Task: estimate the transition-state theory on optB88-vdW//r2SCAN+rVV10 result for the reaction [C5H7O2]* + MoO2Br2 → Br* + [C5H7O2]MoO2Br at a full inhibitor layer of acetylacetone (enol) (bound by Hacac + NH2* → C5H7O2* + NH3; 3.4 per nm²) on amorphous Si3N4 with 4.3 NH2 and 4.3 NH per 100 Å² of surface (1.16 nm² supercell, gas pressure 10 Pa) (remark: not checked against measurements; a higher saddle may lie on the way; its edge-sharing tetrahedra may be unusually reactive; one patch of a glass that a learned potential made; the slab has a lower form; with estimated vibrations).
Answer: common logarithm of the net per-site reaction rate in s⁻¹ at 250 °C, competition from other reactions ignored -23.3, common logarithm of the net per-site reaction rate in s⁻¹ at 400 °C, competition from other reactions ignored -18.2 and common logarithm of the net per-site reaction rate in s⁻¹ at 550 °C, competition from other reactions ignored -14.9

Q: What does transition-state theory on rev-vdW-DF2//r2SCAN+rVV10 give for the reaction [C4H9S]* + Hf(NMe2)4 → NMe2* + [C4H9S]Hf(NMe2)3* (Hf(NMe2)4 = tetrakis(dimethylamido)hafnium) at a full inhibitor layer of diethyl sulfide (bound by Et2S → C4H9S* + ½ H2; 2.7 per nm²) on pristine Cu(111) (1.48 nm² supercell, gas pressure 10 Pa) (remark: not checked against measurements; the product can fall back, so it assumes a further step that takes 1 s; with estimated vibrations)?
A: The common logarithm of the net per-site reaction rate in s⁻¹ at 150 °C, competition from other reactions ignored is -30.6, the common logarithm of the net per-site reaction rate in s⁻¹ at 250 °C, competition from other reactions ignored is -28.3 and the common logarithm of the net per-site reaction rate in s⁻¹ at 350 °C, competition from other reactions ignored is -26.7.

Task: estimate the transition-state theory on ωB97M-V//r2SCAN+rVV10 result for the reaction O-H* + BuCCH → O-(BuCCH·H)* (BuCCH = 1-hexyne) on a-SiO2 (4.1 OH/nm²) (1.45 nm² supercell, gas pressure 10 Pa) (remark: r2SCAN+rVV10 missed its lab check on sticking probabilities; one patch of a glass that a learned potential made; the slab has a lower form).
Answer: common logarithm of the net per-site reaction rate in s⁻¹ at 150 °C, competition from other reactions ignored -11.4, common logarithm of the net per-site reaction rate in s⁻¹ at 250 °C, competition from other reactions ignored -9.5, common logarithm of the net per-site reaction rate in s⁻¹ at 350 °C, competition from other reactions ignored -8.2 and common logarithm of the net per-site reaction rate in s⁻¹ at 450 °C, competition from other reactions ignored -7.3

Q: What does transition-state theory on r2SCAN+rVV10 give for the reaction [C5H7O2]* + Hf(MeCp)2Me(OMe) → Me* + [C5H7O2]Hf(MeCp)2(OMe)* (Hf(MeCp)2Me(OMe) = methoxo(methyl)bis(methylcyclopentadienyl)hafnium) at a full inhibitor layer of acetylacetone (enol) (bound by Hacac + OH* → C5H7O2* + H2O; 3.3 per nm²) on a-HfO2 (6.7 OH/nm²) (1.19 nm² supercell, gas pressure 10 Pa) (remark: not checked against measurements; a product has no bond to the surface, and might desorb; an unconfirmed saddle; one patch of a glass that a learned potential made; the product can fall back, so it assumes a further step that takes 1 s; with estimated vibrations)?
A: The common logarithm of the net per-site reaction rate in s⁻¹ at 150 °C, competition from other reactions ignored is -21.3, the common logarithm of the net per-site reaction rate in s⁻¹ at 250 °C, competition from other reactions ignored is -18.2 and the common logarithm of the net per-site reaction rate in s⁻¹ at 350 °C, competition from other reactions ignored is -17.7.